crystal, space group, case, theory, remark, result
titanite-type CaAlSiO₄F, -, "Bi at the Si position (Bi_Si), 1 in 4", MVS, -, total spin magnetic moment of the cell 0.998 μ_B; maximum local spin moment 0.217 μ_B
nickel antimonide Ni₆Sb, P4/mmm, "neutral antisite Sb on the Ni sublattice (Sb_Ni) (site 1 of 3), 28-atom cell, Sb-rich", r²SCAN, -, defect formation enthalpy ΔH_f 0.38 eV
NaAg₂PS₄, I4̄2m, "neutral missing Ag atom (v_Ag), 32-atom cell, from the pure elements", r²SCAN, -, defect formation enthalpy ΔH_f 0.76 eV
lutetium telluride Lu₂Te₃, R3̄, "(112̄0) face, 14.6 Å film", HSE, -, theoretical smallest valence-to-conduction band gap at the same k-point 1.796 eV
indium copper oxide InCu₇O₄, C2/m, "N at the O position (N_O) (3-fold site), 12.5% N", r²SCAN, -, length of lattice vector a 6.631 Å; unit-cell parameter b 5.812 Å; cell parameter along the c axis 8.813 Å; avg. dopant–NN distance (3 neighbors) 1.819 Å; change in cell volume per atom -2.070 %
B1 InN, -, -, r²SCAN, -, Hill-averaged shear modulus G_H 109.4 GPa; polycrystalline Young's modulus (Hill) 274.4 GPa; C11 293.6 GPa; C12 132.2 GPa; C44 134.1 GPa; ν_VRH 0.254
KHS, Cmcm, "Sb substituting for S, 1 in 8", r²SCAN, -, theoretical widest band gap in the vicinity of the Fermi level 1.928 eV; theoretical gap between the highest occupied and lowest unoccupied levels 0.519 eV
perovskite YbCoO₃ (001), -, 10.0 Å film, HSE, 4f levels left out, theoretical smallest valence-to-conduction band gap at the same k-point 2.910 eV
Po₂Bi₂S, R3̄m, -, LDA, -, C44 29.24 GPa; ν_VRH 0.280
Au-Cu-Sn compound Au₂Cu₂Sn, P4/mbm, "(100) face, 6.9 Å film", SG4, doubtful, work function Φ 4.09 eV
Mo-Pt-Ni compound MoPtNi₄, F4̄3m, "Zn at the Ni position (Zn_Ni), 1 in 16", r²SCAN, -, length of lattice vector a 6.593 Å; avg. dopant–NN distance (6 neighbors) 2.332 Å; change in cell volume per atom 0.951 %
mercury tin sulfide HgSnS, P2₁/m, "(010) face, 11.9 Å film", PBEsol+D3, doubtful: the gap is so narrow that the bands may be crossed or inverted, theoretical smallest valence-to-conduction band gap at the same k-point 0.382 eV
scandium copper oxide ScCu₂O₄, I4₁/a, "neutral missing Sc atom (v_Sc), 28-atom cell", r²SCAN, -, electronic density of states near the Fermi level (within about 0.4 eV) 0.300 states/eV per atom; spin polarisation near the Fermi level 8.12 %; total spin magnetic moment of the cell 0.270 μ_B; maximum local spin moment 0.054 μ_B
calcium magnesium selenide CaMg₅Se₆, P31m, -, MS1, -, cell volume per atom 28.0 Å3/atom
W-Ru-Ir compound W₂Ru₃Ir₃, P6̄m2, "Hf at the W position (Hf_W) (site 1 of 2), 1 in 6", r²SCAN, -, length of lattice vector a 5.493 Å; cell parameter along the c axis 4.399 Å; avg. dopant–NN distance (12 neighbors) 2.767 Å; change in cell volume per atom 1.152 %
LaScAl2, Fm-3m, "neutral Sc-on-La antisite, 64-atom cell", r2SCAN+SOC, -, electronic density of states near the Fermi level (within about 0.4 eV) 0.470 states/eV per atom
W-Ag compound WAg, Cmme, -, HSEsol, -, theoretical band gap 0.00 eV
hafnium copper germanide Hf₂CuGe, P2₁/m, "(010) face, 11.2 Å film", PET-OMat-S (machine-learned potential), -, surface energy σ 1.84 J m-2
chalcopyrite AgGaS2, I-42d, "Cd substituting for Ga, 1 in 8", LDA, doubtful, total spin magnetic moment of the cell 0.000 μ_B; maximum local spin moment 0.000 μ_B
CuBiSeTe, -, sheet, HSE, -, theoretical widest band gap in the vicinity of the Fermi level 0.887 eV; theoretical gap between the highest occupied and lowest unoccupied levels 0.887 eV
MoSCl₃, P1̄, "As at the S position (As_S), 1 in 8", r2SCAN+D3(BJ), -, length of lattice vector a 6.432 Å; unit-cell parameter b 8.743 Å; cell parameter along the c axis 9.563 Å; d_avg (doped site to nearest atom) 2.197 Å; change in cell volume per atom 0.796 %
Y5Si3, P63/mcm, "Ir substituting for Si, 1 in 12", AM05, doubtful: it includes the strain energy of another functional's geometry, ΔE_sub 0.70 eV
La₂Mn₂O₃Se₂, I4/mmm, -, r²SCAN, not the ground state, cell volume per atom 18.2 Å3/atom
Ir-Ni-Zn compound IrNi₅Zn₄, P4/mmm, "(101) face, 10.4 Å film", HSE, doubtful: it includes the strain energy of another functional's geometry, surface energy σ 1.91 J m-2